compound & system & theory & remark & result \\
\hline
Zn + Y system (two neutral atoms in free space) & lowest state found, positive when the dipole vector (− to +) points toward Y & scalar-relativistic r2SCAN & - & dipole moment at R = 0.25 Å -1.33 D; dipole moment at R = 0.3 Å 2.15 D; dipole moment at R = 0.35 Å 4.32 D; dipole moment at R = 0.4 Å -0.93 D; dipole moment at R = 0.45 Å 3.38 D; dipole moment at R = 0.5 Å 2.65 D \\
gaseous Zr(OtBu)4 & name: tetrakis(tert-butoxo)zirconium & ωB97M-V without VV10//ωB97X-D3(BJ) & - & electric dipole moment 0.13 D \\
gaseous Mo(CH3N(CH3)NH)F5 & - & ωB97X-D3(BJ) & - & electric dipole moment 7.95 D \\
gaseous Zr(NEtMe)(OMe)3 & - & PBE0-D3(BJ) & - & molecular dipole moment 0.40 D; E_HOMO -5.86 eV; calculated HOMO-LUMO energy gap 5.61 eV; zero-point vibrational correction 612.9 kJ/mol; entropy at 298 K and standard pressure 587 J/(mol K); harmonic frequency of the strongest IR band 1209 cm-1 \\
gaseous InClI2 & name: chlorodiiodoindium & ωB97M-V without VV10//ωB97X-D3(BJ) & - & electric dipole moment 1.14 D \\
an isolated pair of neutral Si and S atoms & lowest electronic state found, positive if the S end is positive & scalar-relativistic r2SCAN & - & dipole moment at R = 0.9 Å 1.30 D; dipole moment at R = 1 Å 1.25 D; dipole moment at R = 1.1 Å 1.11 D; dipole moment at R = 1.2 Å 0.93 D; dipole moment at R = 1.3 Å 0.71 D; dipole moment at R = 1.4 Å 0.44 D \\
gaseous [Mg(OH)2]2 & - & PBE0-D3(BJ) & - & molecular dipole moment 0.01 D; E_HOMO -7.47 eV; calculated HOMO-LUMO energy gap 6.32 eV; zero-point vibrational correction 141.9 kJ/mol; entropy at 298 K and standard pressure 403 J/(mol K); harmonic frequency of the strongest IR band 779 cm-1 \\
gaseous Si(CH3)(OSiH3)2(OSi(CH3)3) & - & ωB97X-D3(BJ) & - & electric dipole moment 1.05 D \\
an isolated pair of neutral Rb and Pt atoms & lowest electronic state found, positive if the Pt end is positive & scalar-relativistic r2SCAN & - & dipole moment at R = 0.35 Å -2.42 D; dipole moment at R = 0.4 Å -2.81 D; dipole moment at R = 0.45 Å -1.59 D; dipole moment at R = 0.5 Å 0.05 D; dipole moment at R = 0.6 Å -0.67 D; dipole moment at R = 0.7 Å -2.67 D \\
gaseous Ba(OAc)2 & - & PBE0-D3(BJ) & - & molecular dipole moment 0.14 D; E_HOMO -7.33 eV; calculated HOMO-LUMO energy gap 6.39 eV; zero-point vibrational correction 264.0 kJ/mol; entropy at 298 K and standard pressure 484 J/(mol K); harmonic frequency of the strongest IR band 1587 cm-1 \\
gaseous ReI4 & - & PBE0-D3(BJ) & a ground state's spin is unsure & molecular dipole moment 0.00 D; E_HOMO -6.32 eV; calculated HOMO-LUMO energy gap 2.45 eV; zero-point vibrational correction 6.3 kJ/mol; entropy at 298 K and standard pressure 449 J/(mol K); harmonic frequency of the strongest IR band 211 cm-1 \\
gaseous NbI4 & - & ωB97X-D3(BJ) & - & electric dipole moment 0.01 D \\